{"formula": "SrPbZnSb2", "sg": "Cmc21", "xc": "LDA", "reflectance at 589 nm [%]": 56.36, "refractive index at 589 nm": 4.337, "extinction coefficient at 589 nm": 3.357, "refractive index at 193 nm": 0.545, "extinction coefficient at 193 nm": 1.881}